{"compound": "α-stannous sulfide", "system": "(001) biaxial strain, ε∥ = +3%, ε⊥ = 0", "method": "LDA", "energy relative to the unstrained cell [meV/atom]": 12.07, "mean in-plane stress, positive in tension [GPa]": 2.530}